## Ge:Hf0.75Zr0.25O2 in the antipolar Pbca phase, 3.12 cation% Ge, unstressed, disorder represented by a single Hf23Zr8GeO64 quasirandom cell
r2SCAN results
remark: not checked against measurements
pseudocubic short-axis length: 5.012 Å
pseudocubic lattice parameter bpc, with apc ≤ bpc ≤ cpc: 5.064 Å
longest pseudocubic lattice constant: 5.225 Å

## monoclinic Hf0.25Zr0.75O2, space group P21/c, doped with scandium (12.5% of cation sites) and containing 3.12% compensating oxygen vacancies, unstressed, disorder represented by a single Zr21Hf7Sc4O62 quasirandom cell
LDA results
remark: not checked against measurements
pseudocubic short-axis length: 5.093 Å
pseudocubic lattice parameter bpc, with apc ≤ bpc ≤ cpc: 5.145 Å
longest pseudocubic lattice constant: 5.232 Å